Simulation summary

* single Ge adatom on one-layer MoTe2: r2SCAN+rVV10 (remark: functionals disagree on its spin) nearest-neighbour distance to Te at the saddle point for the most facile hop 2.76 Å, Δz from the clean surface's topmost atom, at the saddle point of the hop with the lowest activation energy 2.15 Å, Bader charge at the transition state for the most favourable hop 0.19 e, abs(ms) of the adatom from Hirshfeld partitioning, saddle point of the lowest-barrier hop 0.94 μ_B